Computed values

Task: estimate the PBEsol result for the band of the twist of CH2 bonded to C and Si (mixed with the rock of CH3 bonded to C; the higher in wavenumber of 2 such; one mode per cell) at the reacting site after the step O-H* + Si(nPr)Cl3 → O-Si(nPr)Cl2* + HCl on a-SiO2 with 4.1 surface OH sites per nm² (1.5 nm² cell) (remark: not checked against measurements; one small patch, and a learned potential made the glass; the product may have lower forms).
Answer: IR band intensity per simulation cell (electric field along the surface normal) 0.6 km/mol

Q: What does r2SCAN+rVV10 give for the band of the Ge-Si stretch of SiH3 bonded to Ge (mixed with the motion of the slab's own bonds; one mode per cell) at the reacting site after the step SiH4(g) → SiH3* + H* (at neighbouring atoms of two dimers in one row (bare Ge and bare Ge)) on silicon (001) (clean, 2x1 reconstruction) (2.4 nm² cell) (remark: not checked against measurements; this method's intensities are noisy on Si and Ge, and weak ones by twofold or more; the product may have lower forms)?
A: The IR band intensity per simulation cell (electric field along the surface normal) is 0.0 km/mol.